Calculated properties

VCo6Ge [P4/mmm] by r2SCAN+rVV10 (remark: doubtful) => density of states within about 0.4 eV of the Fermi level 0.880 states/eV per atom, spin polarisation near the Fermi level -55.50 %, largest spin moment on one atom 1.747 μB
V3Cr3Mn2 [Pmmm], neutral V vacancy (site 2 of 3), 32-atom cell by r2SCAN+rVV10 => density of states within about 0.4 eV of the Fermi level 0.739 states/eV per atom
Zn₅Ag₂Ir [C2/m], neutral N in an interstitial position (Nᵢ), 32-site supercell by r2SCAN meta-GGA => density of states within about 0.4 eV of the Fermi level 0.263 states/eV per atom
Ni₄TiHf [F4̄3m], Co-on-Ni substitution (Co_Ni), substitution level 1/16 by r2SCAN meta-GGA => density of states within about 0.4 eV of the Fermi level 0.983 states/eV per atom
HfZr2TiN4 [I-4m2] by DFT-LDA => density of states within about 0.4 eV of the Fermi level 0.389 states/eV per atom
Ir₆SrSiAs₃ [P6̄m2], neutral missing Ir atom (v_Ir) (10-fold site), 33-site supercell by BLYP => density of states within about 0.4 eV of the Fermi level 0.414 states/eV per atom
Zr₂Hf₃CN₄ [C2/m] by HSE12s => density of states within about 0.4 eV of the Fermi level 0.236 states/eV per atom
Sn₅La₈Te [I4̄], neutral missing Sn atom (v_Sn) (site 2 of 2), 28-site supercell by r2SCAN meta-GGA => density of states within about 0.4 eV of the Fermi level 0.912 states/eV per atom